Calculated properties

Compound	Symmetry	Case	Functional	Calculated band gap [eV]
(100)-oriented tetragonal MoAlSb surface	#107	6.9 Å thick layer	GGA-PBEsol	0.00